First-principles data

(101) surface of α-cristobalite SiO₂ with 4.9 Q³ silanols/nm², band of the Si-C stretch of CH2 bonded to C and Si (mixed with the symmetric Si-O stretch of O bonded to two Si; skeletal bend at Si bonded to C, two Cl and O; one mode per cell) at the reacting site after the step O-H* + Si(nPr)Cl3 → O-Si(nPr)Cl2* + HCl, A_cell = 1.6 nm²; PBEsol (remark: the product may have lower forms); mean length of the stretching bonds 1.846 Å
the reaction Cu(Me-amd)* → Cu(CH3NC(CH3)NCH2)* + H* on Al-terminated θ-CuAl2(001) precovered with 6.8 CH3 per nm², 1.46 nm² cell, Me-amd: N,N'-dimethylacetamidinate; rev-vdW-DF2 (remark: this method missed its lab check on clean surfaces' barriers; the surface itself rearranges; the layer rearranges into a higher form than its reference, and a lower one may exist); activation barrier from the adsorbed reactant 1.59 eV; energy of the transition state relative to the gas-phase reactant -1.91 eV; energy of the transition state less that on the clean surface, both relative to the gas 1.83 eV
HfO₂/SiO₂ (IL)/Si(110), O atom (bonded to 2 Hf at 1.89 to 2.06 Å with an angle of 132°; 3.4 Å from the defect's centre; 3.2 Å into the amorphous HfO2 from the SiO2/HfO2 interface nearest the channel's lower face) at interstitial H (charge -1; 3.7 Å into the amorphous HfO2 from the SiO2/HfO2 interface nearest the channel's lower face) in a stack; HSE06 ΔSCF (remark: atoms' shifts narrowly missed their lab check; one small model of the interface; includes a wider rearrangement of the stack); core-level O 1s binding-energy shift (relative to the same atom without the defect) -0.08 eV
non-crystalline Nb₂O₅, reaction Nb-O + H2S → Nb-SH + H-O of one molecule with one Nb-O bond, one scissile bond of 3.39 Å selected for a low-lying transition state, with 5 O around the target Nb and 2 Nb around the leaving O, whose other bonds are at 113° and 134° to it; PBE0-D3(BJ) on r2SCAN+rVV10 geometries (remark: not checked against measurements; a learned potential made the glass; other bonds change too; the search is unsure in glasses with a metal; counted from a lower form of the glass); energy of the molecule beside the bond before it reacts (relative to the free gas and the empty glass) -0.26 eV
Si(111) with one Br on each top Si atom, etch step (*Si)3SiBr + Cl(g) → Si-Cl-Si, with the radical bridging the two atoms whose bond has parted (Cl• breaking the Si-Si back bond), A = 1.15 nm² per surface cell; HSE06-D3(BJ)//r2SCAN+rVV10 with a CCSD(T) cluster correction (remark: this method missed its lab check on barriers; a higher saddle may lie on the way; a lower path may exist; any barrier to the etchant's arrival is left out; semilocal DFT tends to lower or remove radicals' barriers; the saddle covers only a later part of the step; without the halogen atom's spin-orbit coupling); transition-state energy (relative to the separated reactants) 0.92 eV
a-Ga-Zn-O (cation ratio Ga:Zn = 1:1), Zn atom (bonded to 4 O; 3.94 Å from the defect) at interstitial H (charge -1; as H on metal; nearest metals Zn at 1.6 Å, Zn at 2.0 Å, Zn at 3.2 Å, Ga at 3.2 Å and Zn at 3.5 Å); r2SCAN (remark: not checked against measurements; a learned potential made the glass; usually not the lowest form at this charge; without the cell's charged background, about 0.2 eV higher per unit of positive charge; with the core hole its sign may differ); initial-state Zn 1s binding-energy shift (relative to its element's mean in the defect-free film) -0.20 eV; initial-state Zn 1s binding-energy shift (relative to the same atom without the defect) -0.23 eV
α-Al₂O₃ [R3̄c, no. 167], Ge substituting for Al complexed with C substituting for Al, ground-state configuration in each charge state; HSE06 (remark: the supercell may bias an open shell's anisotropy; not checked against measurements); change in formation energy at a hydrostatic volume change of -1.5% (charge +1, Fermi level at the valence band top) 7 meV; change in formation energy at a hydrostatic volume change of +1.5% (charge +1, Fermi level at the valence band top) -13 meV; change in formation energy at -2% biaxial strain in the (001) plane (charge +1, Fermi level at the valence band top) -227 meV; change in formation energy at -1% strain under uniaxial stress along [100] (charge +1, Fermi level at the valence band top) -36 meV; change in formation energy at +1% strain under uniaxial stress along [100] (charge +1, Fermi level at the valence band top) 70 meV
transition state of the gas-phase oxygen transfer Ru(cymene) + N2O → RuO(cymene) + N2, singlet path; cymene: p-cymene; ωB97X-D3(BJ); N-O distance (breaking bond) 1.24 Å; N-O Mayer bond order (breaking bond) 1.53; Ru-O distance (forming bond) 3.23 Å; Ru-O Mayer bond order (forming bond) 0.15
OH* on Ir(211) at an EtCp precoverage of 1.6 nm⁻², lateral cell area: 1.82 nm²; rev-vdW-DF2; shortest bond from adsorbate O to surface Ir 2.12 Å; O-H bond length within the adsorbate 0.98 Å
a-In-Zn-O (cation ratio In:Zn = 1:3), Zn atom (with a share of the trapped electrons; neighbours O at 1.98, 2.01 and 2.08 Å; nearest metal In at 2.68 Å; 1.86 Å from the defect) at an O vacancy holding one H (charge -1; as H on metal; the missing O was bonded to 1 In and 3 Zn; nearest metals Zn at 1.9 Å, Zn at 2.0 Å, Zn at 2.1 Å, In at 2.2 Å and Zn at 3.1 Å); r2SCAN (remark: such values missed their lab check; a learned potential made the glass; it may ionize in a larger cell; metals trap two of the electrons, and in HSE06 such forms are almost never as stable as charge +1; the sign means little, as η is near 1); quadrupole coupling C_Q of ⁶⁷Zn -16.5 MHz; field-gradient asymmetry η 0.99
NbSi₂ [P6₂22, no. 180], freestanding nanowire (growth direction [101̄0], diameter 0.97 nm), 42 atoms/cell, cell formula Nb₁₄Si₂₈; RPBE on rescaled r2SCAN geometries; density of states at the Fermi level 0.439 states/(eV atom)
the reaction HCOOH* → HCO* + OH* on Ru(0001) precovered with 1.9 chd per nm², 1.59 nm² cell, chd: 1,3-cyclohexadiene; harmonic transition-state theory on r2SCAN+rVV10//rev-vdW-DF2 (remark: the same calculation in rev-vdW-DF2 missed its lab check on clean surfaces' barriers); log10 of the forward rate constant in s⁻¹ (200 °C) 11.0; log10 of the forward rate constant in s⁻¹ (300 °C) 11.3; log10 of the forward rate constant in s⁻¹ (400 °C) 11.4
bare MgO (100) substrate, surface Mg atom (bonded to 5 O, and to F of the adsorbate; level with the adsorbate-free surface's top heavy atom; one of 2 alike) beside intact adsorbed BF3, 0.71 nm⁻² coverage; r2SCAN ΔSCF on r2SCAN+rVV10 geometries (remark: its lab check passed, but had no case like this; its calibration, in a metal, may not carry over); core-level Mg 2p3/2 binding energy (from the vacuum level of the adsorbate-free surface, calibrated to one measured line) 53.96 eV
amorphous In-Zn oxide (In:Zn = 2:1), O atom (neighbours Zn at 2.00 Å (which has 4 O), In at 2.19 Å (6 O), In at 2.27 Å (6 O), In at 2.28 Å (6 O)), defect-free, quenched sample 6; HSE06 ΔSCF on r2SCAN geometries (remark: not checked against measurements; a learned potential made the glass); core-level O 1s binding-energy shift (relative to its element's mean in the defect-free film) 0.13 eV
β-Si₃N₄(101̄0) with NH₂ and NH coverages of 4.5 and 4.5 nm⁻², etch step (*N)3Si(OH) + H2O(g) → (*N)2Si(OH)2 + *NH (H2O breaking the Si-N back bond, with a neighbouring group of the surface as the proton's relay), 1.32 nm² slab model; transition-state theory on HSE06-D3(BJ)//r2SCAN+rVV10 with a ωB97M-V cluster correction (remark: r2SCAN+rVV10 missed its lab check on barriers); log10 of the rate of crossing the barrier in s⁻¹ (from the gas at 1 Torr, per free site, 25 °C) -38.4; log10 of the rate of crossing the barrier in s⁻¹ (from the gas at 1 Torr, per free site, 250 °C) -21.2; log10 of the rate of crossing the barrier in s⁻¹ (from the gas at 1 Torr, per free site, 600 °C) -12.0; log10 of the rate constant of crossing the barrier in s⁻¹ (from the adsorbed state, 25 °C) -37.1; log10 of the rate constant of crossing the barrier in s⁻¹ (from the adsorbed state, 250 °C) -16.2; log10 of the rate constant of crossing the barrier in s⁻¹ (from the adsorbed state, 600 °C) -5.0
adsorbate-free Mo(110) surface, ordered monolayer of the thiol C6H6S (R-SH → RS* + ½ H2, R = phenyl), surface density 4.09 molecules per nm², 2 in each cell; rev-vdW-DF2 (remark: this kind of calculation missed its lab check; a ring has leant over, and binds through its carbons); monolayer thickness (from the uncoated surface's top atom to the molecules', not counting H) 5.1 Å
HfZrO4 [Cmmm], Re on Hf's site; r2SCAN with HSE06 band edges (remark: spin-orbit coupling matters here, and is left out; less sure for a partly filled d or f shell; the carriers may be the host's own; a charge may not be stable; the host's gap may be too narrow); transition level above valence band (-2/-3) 4.96 eV; transition level below conduction band (-2/-3) 0.33 eV
Ni(CH2CHCH)Cp adsorbed on Al-terminated Ni2Al3(10-11); rev-vdW-DF2 (remark: this method missed its lab check; some starts fell apart, so it may be short-lived); formation energy (against Ni(s), CH4(g) and H2(g)) 6.76 eV
wurtzite AlN with 4.17% Nd on the cation sublattice, fully relaxed, one Al₄₆Nd₂N₄₈ SQS, lowest unconstrained polarization switching pathway found for 48 f.u.; HSE06 on r2SCAN+rVV10 geometries (remark: 4f levels left out); calculated band gap (at the transition state) 4.74 eV
Ge, substitutional S dopant complexed with a substitutional In dopant, ground-state configuration in each charge state; HSE06; change in formation energy at a hydrostatic volume change of -1.5% (charge -1, Fermi level at the valence band top) 81 meV; change in formation energy at -2% biaxial strain in the (001) plane in the most favourable orientation (charge -1, Fermi level at the valence band top) -94 meV
the aqueous cleavage of the Si-Si bond of SiH2(NH2)-SiH3 (a cluster model of silicon-rich nitride) by HF, 3 further explicit waters, etchant at 1 mol/L, associative path; ωB97M-V/C-PCM//B3LYP-D4 (remark: this method missed its lab check; the change with temperature is unreliable; probably overstates the barrier, as another protonated group would leave first); log10 of the Eyring rate per bond in s⁻¹ (80 °C, 1 mol/L of etchant) -0.3
hydroxylated monoclinic HfO2(001), with 7.6 bridging OH per nm², C atom (in C8H25HfN4; bonded to 3 H and N; C-N 1.47 Å; one of 2 alike) of reacted Hf(NMe2)4 (turned into C8H25HfN4 (with H from the slab, on Hf and O)), coverage 0.95 per nm²; HSE06 ΔSCF on r2SCAN+rVV10 geometries (remark: not checked against measurements; other products may be lower); core-level C 1s binding-energy shift (relative to C bonded to 3 H and N in gaseous Hf(NMe2)4, a mean over 8 such atoms) -0.87 eV
scission of the silicon–oxygen bond of Si(OH)₃-OB(OH)₂, a cluster model of borosilicate glass, by HF plus HCl in water, 3 more waters included explicitly, 1 mol dm⁻³ etchant with its components already associated, proceeds associatively; LC-ωPBE-D3(BJ)/SMD//B3LYP-D4 (remark: this method missed its lab check); Gibbs energy barrier at 25 °C (largest rise from the reactants or any minimum reached first) 56.9 kJ/mol; log10 of the Eyring rate per bond in s⁻¹ (25 °C, 1 mol/L of preassociated etchant) 2.8
a-In-Ga-O (cation ratio In:Ga = 1:5), O atom (bonded to 3 Ga at 1.87 to 1.98 Å), undefected host, quenched structure no. 5; HSE06 on r2SCAN geometries (remark: such values missed their lab check; a learned potential made the glass); quadrupole coupling C_Q of ¹⁷O 6.83 MHz